| crystal | symmetry | system | method | remark | ΔE_overall per atom removed [eV] |
|---|---|---|---|---|---|
| HfF4(100) with a single extra HfF4 formula unit | - | reaction Hf* + 4 F* + 4 Si(CH3)3(OCH3)(g) → Hf(OCH3)4(g) + 4 SiF(CH3)3(g) at the added Hf atom (originally bonded to 6 F), simulation cell with a 1.52 nm² cross-section parallel to the surface | r2SCAN+rVV10 | this method missed its lab check on which materials etch | 1.81 |
| GaF3(01-12) with a single extra GaF3 formula unit | - | reaction Ga* + 3 F* + 2 SiBr4(g) → GaFBr2(g) + 2 SiFBr3(g) at the added Ga atom (originally bonded to 6 F), simulation cell with a 2.01 nm² cross-section parallel to the surface | RPBE//r2SCAN+rVV10 | r2SCAN+rVV10 missed its lab check on which materials etch | -1.02 |
| bulk LaCl3 | P63/m | etch reaction LaCl3(s) + 2 HNMe2(g) → LaCl(NMe2)2(g) + 2 HCl(g) | rev-vdW-DF2//r2SCAN+rVV10 | only r2SCAN+rVV10 has a lab check's verdict | 5.74 |
| HfO2(-111) (monoclinic, fluorinated surface, 18.3 F/nm²) | - | reaction Hf* + 4 F* + CH3CN(g) → Hf vacancy + HfF4(CH3CN)(g) at a top Hf atom (originally bonded to 6 F; already out on the surface, 6.3 Å from its lattice site), 1.31 nm² supercell with the surface rebuilt | rev-vdW-DF2//r2SCAN+rVV10 | not checked against measurements; the surface has many rebuilt forms, and lower ones may exist; the surface is metastable, as it has a lower form | 1.27 |